Crystal	System	Theory	Remark	Result
amorphous In-Ga mixed oxide with a molar In-to-Ga ratio of 1:5	Ga atom (bonded to 5 O at 1.86 to 2.13 Å), defect-free, melt-quenched sample 7	r2SCAN	such values missed their lab check; a learned potential made the glass; the sign means little, as η is near 1	⁷¹Ga quadrupolar coupling constant C_Q -13.9 MHz; quadrupole asymmetry parameter η 0.91
amorphous Ga-Zn oxide (Ga:Zn = 5:1)	Ga atom (neighbours O at 1.85, 1.86 and 1.88 Å; H at 1.55 Å; nearest metal Ga at 2.75 Å; 1.55 Å from the defect) at interstitial H (charge -1; as H on metal; nearest metals Ga at 1.5 Å, Ga at 2.5 Å, Ga at 2.8 Å, Ga at 2.9 Å and Ga at 2.9 Å)	HSE06 on r2SCAN geometries	such values missed their lab check; a learned potential made the glass; usually not the lowest form at this charge; includes a lasting rearrangement of the glass	⁷¹Ga quadrupolar coupling constant C_Q 21.7 MHz; quadrupole asymmetry parameter η 0.89
amorphous Ga2O3	Ga atom (bonded to 5 O; 3.89 Å from the defect) at interstitial H (charge -1; as H on metal; nearest metals Ga at 1.6 Å, Ga at 2.0 Å, Ga at 3.1 Å, Ga at 3.6 Å and Ga at 3.6 Å)	LAK on r2SCAN geometries	such values missed their lab check; a learned potential made the glass; usually not the lowest form at this charge	⁷¹Ga quadrupolar coupling constant C_Q -29.7 MHz
amorphous Ga-Zn oxide (Ga:Zn = 2:1)	Ga atom (bonded to 4 O; 3.49 Å from the defect) at interstitial H (charge -1; as H on metal; nearest metals Ga at 1.6 Å, Ga at 2.0 Å, Ga at 2.5 Å, Ga at 3.1 Å and Zn at 3.4 Å)	r2SCAN	such values missed their lab check; a learned potential made the glass; usually not the lowest form at this charge; the sign means little, as η is near 1	⁷¹Ga quadrupolar coupling constant C_Q 15.8 MHz; quadrupole asymmetry parameter η 0.98